First-principles data

Calculations on Li2CaTi3Sb2Te3 (space group R3m) with r2SCAN yield a bulk elastic modulus of 51 GPa.

Calculations on CdFe2S4 (space group I-42m) with r²SCAN+rVV10 yield a bulk elastic modulus of 43 GPa.

With r2SCAN, we obtain for TaCoAs2 (space group P63/mmc) a bulk elastic modulus of 178 GPa.

With r2SCAN, we obtain for Ti2WN2 (space group P4/nmm) a bulk elastic modulus of 291 GPa.

Calculations on β-potassium silyl (space group Pnma) with r2SCAN yield a bulk elastic modulus of 14 GPa.

With r2SCAN, we obtain for Sr2HfO3 (space group Immm) a bulk elastic modulus of 98 GPa.

With r2SCAN, we obtain for ScIr2 (space group P6_3/mmc) a bulk elastic modulus of 239 GPa.

Calculations on SrMn2SiAs (space group I4mm) with r2SCAN yield a bulk elastic modulus of 53 GPa.

Calculations on YZrNi2Si2 (space group P6_3/mmc) with r2SCAN yield a bulk elastic modulus of 133 GPa.

With r2SCAN, we obtain for LiTa12O12 (space group P4/mmm) a bulk elastic modulus of 274 GPa.

With r2SCAN, we obtain for BaLaV4As4 (space group P4/mmm) a bulk elastic modulus of 74 GPa.

Calculations on Y11Ni4In9 (space group Cmmm) with r2SCAN yield a bulk elastic modulus of 70 GPa.

With r2SCAN, we obtain for Hf10MnSb5 (space group I422) a bulk elastic modulus of 125 GPa.

With r2SCAN, we obtain for Co3Cu5 (space group Pmmm) a bulk elastic modulus of 177 GPa.

Calculations on Ni3Sn4 (space group C2/m) with r2SCAN yield a bulk elastic modulus of 113 GPa.

Calculations on double perovskite Ba2CaTeO6 with r²SCAN+rVV10 yield a bulk elastic modulus of 122 GPa.

Calculations on MgTeO4 (space group P21/c) with r²SCAN+rVV10 yield a bulk elastic modulus of 151 GPa.

With r2SCAN, we obtain for ScTi4Al15 (space group I4/m) a bulk elastic modulus of 110 GPa.

With r2SCAN, we obtain for MgBe2As2 (space group P-3m1) a bulk elastic modulus of 82 GPa.

Calculations on Sc2ZrFe3Ge3 (space group Pnma) with PBEsol yield a bulk elastic modulus of 153 GPa.

With r2SCAN, we obtain for Fe12BP5 (space group P-62m) a bulk elastic modulus of 216 GPa.

Calculations on RaCu2O3 (space group I4_1/amd) with r²SCAN+U yield a bulk elastic modulus of 103 GPa.

With r2SCAN, we obtain for SrCoN (space group P4_2/mmc) a bulk elastic modulus of 99 GPa.

With r²SCAN+rVV10, we obtain for V2OI2 (space group I4/mmm) a bulk elastic modulus of 34 GPa.

With r2SCAN, we obtain for gadolinium molybdate (space group Pba2) a bulk elastic modulus of 43 GPa.

With r²SCAN+U, we obtain for BaLaFe3O7 (space group P21) a bulk elastic modulus of 94 GPa.

Calculations on U2ReIr3 (space group P6_3/mmc) with r2SCAN yield a bulk elastic modulus of 224 GPa.

With r²SCAN+U, we obtain for Cu5FeO4 (space group P-1) a bulk elastic modulus of 67 GPa.

With r²SCAN+U, we obtain for Mn2SiO6 (space group Pnnm) a bulk elastic modulus of 271 GPa.

With r2SCAN, we obtain for NaSr2TcO6 (space group P2_1/c) a bulk elastic modulus of 87 GPa.

Calculations on VSCl (space group F-43m) with r²SCAN+rVV10 yield a bulk elastic modulus of 45 GPa.

With r2SCAN, we obtain for MnVN (space group P4/nmm) a bulk elastic modulus of 173 GPa.